Simulation summary

MgCd3S2Te2 (Cm), (010) surface, 6.5 Å film by HSE06 → theoretical smallest direct gap 2.653 eV
(010) triclinic Ba2Se3 surface (P-1), 19.6 Å film by TASK → theoretical smallest direct gap 2.351 eV
AgCuAl2S4 (I-42m), (100) surface, 10.6 Å film by HSE06 → theoretical smallest direct gap 1.934 eV
(010) monoclinic AgCdInSe3 surface (Cm), 10.7 Å film by PBEsol+D3(BJ) → theoretical smallest direct gap 0.895 eV